Computed values

monoclinic Al₃Ga₃S₆TeSe₂ (space group Cm, #8) was studied in HSE06, where its average bond length from Se to its 2 closest atoms equals 2.320 Å and its average bond length from Te to its 2 closest atoms equals 2.517 Å.
Within PBEsol, neutral hydrogen at an interstitial site (Hᵢ) in tetragonal RuPt₂ (space group I4/mmm, #139) (27-atom simulation cell) is found to have a near-Fermi-level density of states (DOS, window half-width ≈ 0.4 eV) of 1.291 states/eV per atom.